DFT results

formula, space group, case, functional, result
MnRhAs, "P-62m, hexagonal", -, r²SCAN, magnetic moment 0.00 μB/atom
Ta3V2B6, "Cmmm, orthorhombic", -, r²SCAN, volume 9.9 Å3/atom
Ni2TaAl, "Fm-3m, cubic", -, r²SCAN, shear modulus G 67 GPa; Young's modulus 181 GPa
Nd2Zr3O8Br2, "Pbcn, orthorhombic", -, r2SCAN+rVV10, density ρ 5.70 g/cm3; decomposition energy (negative if stable) 117 meV/atom
ilmenite-type MgSnO3, R-3, (0001) surface, r²SCAN, surface energy σ 1.06 J m⁻²
Li2ZrTeO6, "R3, rhombohedral", -, G0W0@r2SCAN, "calculated Eg,dir − Eg (G0W0, no excitonic effects) 0.33 eV"
Ba2Sn2Bi, Immm, -, r²SCAN, density ρ 6.39 g/cm3; decomposition energy (negative if stable) 133 meV/atom; atomization energy per atom 3.30 eV atom⁻¹; electronic DOS g(EF) 0.65 per eV per atom
Ag2HgSiTe4, "I-42m, tetragonal", -, r²SCAN, magnetic moment 0.00 μB/atom